Simulation summary

| Crystal | Space group | Functional | Result |
|---|---|---|---|
| Mn2ZrGe4O12 | P4/nbm | r2SCAN+U shifted to the HSE06 gap | refractive index at 589 nm (across c) 1.89; refractive index at 589 nm (along c) 1.90 |
| C9H20Br5N | I-4 | r2SCAN+rVV10 shifted to the HSE06 gap | refractive index at 589 nm (across c) 1.82; refractive index at 589 nm (along c) 1.86 |
| Cs2PuBr4F2 | C2/m | r2SCAN+rVV10 shifted to the HSE06 gap | refractive index at 589 nm (at 50° from c) 1.71; refractive index at 589 nm (at 38° from a) 1.83; refractive index at 589 nm (along b) 1.90 |
| Pb2HfS4 | Pbam | r2SCAN+rVV10 shifted to the HSE06 gap | refractive index at 589 nm (along a) 3.84; refractive index at 589 nm (along b) 3.29; refractive index at 589 nm (along c) 3.49 |
| Na2ZrF6 (disodium hexafluorozirconate) | P2_1/c | r2SCAN shifted to the HSE06 gap | refractive index at 589 nm (at 28° from c) 1.45; refractive index at 589 nm (at 23° from a) 1.46; refractive index at 589 nm (along b) 1.46 |
| Be3(AsO4)2·2H2O | C2/c | r2SCAN shifted to the HSE06 gap | refractive index at 589 nm (at 45° from c) 1.61; refractive index at 589 nm (at 41° from a) 1.62; refractive index at 589 nm (along b) 1.63 |
| K2MgZr2S6 | C2/m | r2SCAN+rVV10 shifted to the HSE06 gap | refractive index at 589 nm (perpendicular to the ab plane) 2.33; refractive index at 589 nm (along a) 2.66; refractive index at 589 nm (along b) 2.66 |
| RaRu2O6 | P-31m | r2SCAN shifted to the HSE06 gap | refractive index at 589 nm (across c) 3.12; refractive index at 589 nm (along c) 2.38 |